{"formula": "low-density amorphous InGaZnO4 (5.24 g/cm³)", "case": "O atom (neighbours Ga at 1.87 Å (which has 4 O), Zn at 1.89 Å (4 O), In at 2.12 Å (5 O)), no defects, quench #1, broadening = 1 eV, energy calibrated to expt. ZnO peak", "xc": "LAK with a full core hole on r2SCAN geometries", "remark": "such values missed their lab check; a learned potential made the glass", "O K-edge absorption onset at a cross section of 0.25 Mb [eV]": 531.64, "O K-edge XAS centroid (528–548 eV) [eV]": 538.56, "O K-edge XANES peak energy (peak 1 of 2) [eV]": 533.5, "O K-edge absorption peak energy (2nd of 2 peaks) [eV]": 538.6}